4H-SiC, iridium on the silicon site (Ir_Si), 4H polytype, charge -2, spin 3/2, on the hexagonal site of Si, about C3v symmetry, nucleus: Si with 4 C at 1.83 to 1.90 Å, 3.09 Å from the atom with the most spin, mean of 3 alike
functional: hybrid DFT (HSE06)
remark: the isotropic part lacks core polarization
smallest-magnitude principal value of the ²⁹Si hyperfine tensor: -8.43 MHz
middle principal silicon-29 HFC value by magnitude: -9.06 MHz
²⁹Si principal hyperfine coupling constant of largest magnitude: -9.88 MHz